{"compound": "SiH3I adsorbed on the Si-terminated C54-TiSi2(111) surface precovered with 15.4 Si atoms/nm²", "system": "1.36 nm² cell", "method": "rev-vdW-DF2", "remark": "the layer is metastable", "Si-H bond length within the adsorbate [Å]": 1.49, "Si-I bond length within the adsorbate [Å]": 2.47}